DFT results

formula  symmetry  system  theory  remark  unit-cell parameter a [Å]  mean dopant–neighbour distance over the 12 closest atoms [Å]
HfPtGe  P31m  Ir substituting for Pt, 1 in 9  r²SCAN  doubtful: the cells may differ in a second way, such as a distortion that only some of them made, so their differences needn't come from the stated change  6.697  2.863